Simulation summary

## MgHgO2 [#166]
r²SCAN results
net magnetic moment μ: 0.00 μ_B/atom

## BaMgH4 [Cmcm]
r2SCAN, of the electrons alone, at long wavelengths results
Δn: 0.055
refractive index: 2.044

## cubic PbTiO3 [Pm-3m]
r2SCAN+rVV10, averaged at 300 K results
average hole effective mass: 0.48 m_e

## orthorhombic CaTiO3 [Pnma], gap: G0W0, wavelength: 589, thickness: 500
an independent-particle absorption spectrum (r2SCAN, shifted to G0W0's gap) results
calculated offset of the absorption edge above Eg: 0.04 eV
index of refraction n for 589 nm light: 2.27
birefringence at 589 nm: 0.005
expt.: refractive index 2.4 (perovskite, at 589 nm, mean index, synthetic), size of the birefringence 0.002 (perovskite, orthorhombic, single crystal, at 589 nm)

## CoPtP [#129]
r²SCAN results
calculated density: 12.58 g/cm³
energy relative to competing phases: 50 meV atom⁻¹
cohesive energy per atom: 5.02 eV per atom
total DOS at the Fermi energy: 0.24 per eV per atom

## HgAlCl4 [#2]
r2SCAN+rVV10 results
highest zone-centre vibrational wavenumber excluding the longitudinal-optical (LO) shift: 518 cm⁻¹
differential Raman cross-section per unit volume of the most intense peak between 120 and 400 cm⁻¹: 191.7 10⁻⁹ per cm and steradian
differential Raman cross-section per unit volume summed over all non-LO lines between 120 and 400 cm⁻¹: 657.5 10⁻⁹ per cm and steradian
peak area of the strongest Raman mode in the 120–400 cm⁻¹ region normalized to the area of the entire spectrum: 15 %

## YNi2ScO6 [#146]
r2SCAN+U results
net magnetic moment μ: 0.20 μ_B/atom

## Mg6NiGe2H6 [#164]
r²SCAN results
mean atomic volume: 12.9 Å³ per atom

## SrIrN [#131]
r²SCAN results
bulk resistivity at room temperature: 4.4 μΩ-cm

## BiCl3 [#62]
r2SCAN+D4 results
net magnetic moment μ: 0.00 μ_B/atom

## RbTaWN4 [#7]
HSE06 results
calculated Eg^dir: 2.55 eV
calculated band gap including spin-orbit coupling: 2.42 eV

## tetragonal CsPb2Br5
HSE06+D3 results
mean atomic volume: 32.6 Å³ per atom

## Ba2BiN [#63]
r2SCAN+rVV10 results
calculated density: 6.79 g/cm³
energy relative to competing phases: 297 meV atom⁻¹
cohesive energy per atom: 3.68 eV per atom
total DOS at the Fermi energy: 0.22 per eV per atom

## half-Heusler ZrRuTe, element: Te
PBEsol, harmonic results
lowest zone-centre optic phonon wavenumber calculated with PBEsol (negative when imaginary): 184 cm⁻¹
PBEsol maximum zone-center phonon frequency without the nonanalytic term: 215 cm⁻¹
lowest cell-doubling zone-boundary phonon frequency from PBEsol (imaginary frequencies given as negative): 107 cm⁻¹
most negative phonon frequency (PBEsol, 0 if no imaginary modes): 0 cm⁻¹
highest phonon frequency calculated with PBEsol: 269 cm⁻¹
mean vibrational frequency calculated with the PBEsol functional: 170 cm⁻¹

## CeThPoO6 [#8]
HSE06 results
calculated Eg^dir: 2.97 eV

## CuAuI2 [#122]
r2SCAN+rVV10 results
net magnetic moment μ: 0.00 μ_B/atom

## Ba2Pb [P63/mmc]
r²SCAN results
calculated electronic band gap: 0.00 eV

## MgBe2Cl6 [#15]
r²SCAN results
net magnetic moment μ: 0.00 μ_B/atom

## NaGaSi2N4 [#82], wavelength: 1064
at 1064 nm, r2SCAN carried to HSE06's gap by Miller's rule results
maximum phase-matched d_eff at 1064 nm: 0.00 pm/V
squared phase-matched non-linear coefficient over refractive index cubed at 1064 nm: 0.00 pm²/V²
powder SHG coefficient at 1064 nm: 1.47 pm/V
largest nonlinear optical coefficient d at 1064 nm with all waves polarised in the same direction: 2.00 pm/V

## MgI3(SCN) [Pmn21]
r2SCAN+rVV10 results
mean atomic volume: 30.3 Å³ per atom

## KNaC6Cl [R3m]
r2SCAN+rVV10 results
width of the transparency window above the lowest plasmon: 1.03 eV
hyperbolic window width ΔE: 1.78 eV
C* value in CIELAB colour space: 56
L* colour parameter: 74
a* value: -3
colour coordinate b*: 56

## CaTe3 [Im-3m]
r²SCAN results
width of the transparency window above the lowest plasmon: 0.62 eV
hyperbolic window width ΔE: 0.00 eV
C* value in CIELAB colour space: 23
L* colour parameter: 96
a* value: -5
colour coordinate b*: 22

## LiSbP2Se6 [#4]
r2SCAN+rVV10 results
mean atomic volume: 24.4 Å³ per atom

## RuGaAl [#123]
PBEsol results
300 K nanowire resistivity for a square cross section 8 nm on a side: 73.9 μΩ-cm

## Ho3Rh2Ge3 [#63]
r2SCAN+rVV10 results
remark: 4f moments left out
net magnetic moment μ: 0.00 μ_B/atom

## ZrV2O6Cl2 [#164]
r²SCAN results
high-frequency relative permittivity: 3.88
wavenumber of the softest optical phonon: 76 cm⁻¹
highest zone-centre vibrational frequency including the LO shift: 1009 cm⁻¹
greatest of the three principal refractive indices: 1.98
max. principal BEC of Zr: 8.41 e

## Hg2PdF4 [#71]
optB86b-vdW results
E_form: -1.22 eV per atom

## Na2CuP [#63], gap: own, wavelength: 589, thickness: 500
r2SCAN+rVV10 with independent particles and r2SCAN+rVV10's gap, where absorption reaches 1 per μm results
remark: by direct transitions alone, 0.44 eV above the indirect gap
absorption onset (α = 1 μm⁻¹): 1.23 eV

## AgAsOF4 [#82]
r2SCAN+rVV10 results
E_form: -1.75 eV per atom

## KTaSiO5 [#44], spin-unpolarized
r²SCAN results
calculated density: 4.92 g/cm³
cohesive energy per atom: 6.40 eV per atom

## CdCl2-type CdBr2
r2SCAN+D4 results
electron band mass: 0.31 m_e

## NaLi2Sb [#25]
r²SCAN results
mean atomic volume: 20.5 Å³ per atom